Computed values

According to DFT (LDA), BiLi2SbTe4 (space group P2/m, monoclinic) (remark: doubtful) has an orientationally averaged electronic relative permittivity εr,∞ of 18.08 and an orientationally averaged refractive index in the long-wavelength limit of 4.252.
At the DFT-PBEsol level, AuKBr2 (space group P63/mmc, hexagonal) shows an orientationally averaged electronic relative permittivity εr,∞ of 2.571, an orientationally averaged refractive index in the long-wavelength limit of 1.603 and a refractive index difference ne − no of 0.314.
At the DFT-PBEsol level, ordered Al0.5Ga1.5S3 (space group P1, triclinic) shows an orientationally averaged electronic relative permittivity εr,∞ of 5.982 and an orientationally averaged refractive index in the long-wavelength limit of 2.446.
At the r²SCAN+D3(BJ) level, Sb2GeO5 (space group Cmc21, orthorhombic) shows an orientationally averaged electronic relative permittivity εr,∞ of 4.562 and an orientationally averaged refractive index in the long-wavelength limit of 2.136.
According to HLE16, Ca2Ta2O7 (space group C2/m) has an orientationally averaged electronic relative permittivity εr,∞ of 3.103 and an orientationally averaged refractive index in the long-wavelength limit of 1.761.
According to r²SCAN+D3(BJ), CuScS2 (space group P-421m, tetragonal) (remark: doubtful) has an orientationally averaged electronic relative permittivity εr,∞ of 9.756 and an orientationally averaged refractive index in the long-wavelength limit of 3.123.
At the AM05 level, CsKNb2O6 (space group R3m) shows an orientationally averaged electronic relative permittivity εr,∞ of 5.013, an orientationally averaged refractive index in the long-wavelength limit of 2.239 and a refractive index difference ne − no of -0.179.
At the DFT-PBEsol level, Ga4CdZnO8 (space group C2/m, monoclinic) (shear strain of +1.2% between the [001] and [010] directions) (remark: doubtful) shows an orientationally averaged electronic relative permittivity εr,∞ of 4.710 and an orientationally averaged refractive index in the long-wavelength limit of 2.170.
According to DFT-PBEsol, Ga2MgTe3Se (space group P1, triclinic) has an orientationally averaged electronic relative permittivity εr,∞ of 8.754 and an orientationally averaged refractive index in the long-wavelength limit of 2.959.
At the HLE16 level, sodium cadmium phosphate (space group I-4, tetragonal) (biaxial ε∥ = -3%, (100) plane) shows an orientationally averaged electronic relative permittivity εr,∞ of 2.178 and an orientationally averaged refractive index in the long-wavelength limit of 1.476.
At the DFT-PBEsol level, NaAgZnSnS4 (space group I-4) (remark: doubtful) shows an orientationally averaged electronic relative permittivity εr,∞ of 6.438 and an orientationally averaged refractive index in the long-wavelength limit of 2.537.
According to AM05, TeSeO6 (space group R-3, rhombohedral) (+2.4% uniaxial strain parallel to [0001]) (remark: doubtful) has an orientationally averaged electronic relative permittivity εr,∞ of 6.204 and an orientationally averaged refractive index in the long-wavelength limit of 2.491.